Compound & Space group & Case & Method & Maximum first-shell Pt–neighbour separation r_max [angstrom] & Strain along the (001) plane normal [%] \\
\hline
orthorhombic Fe7Pt8Ni intermetallic & #65 & biaxial ε_∥ = -3%, (001) plane & DFT-PBEsol & 2.749 & 2.467 \\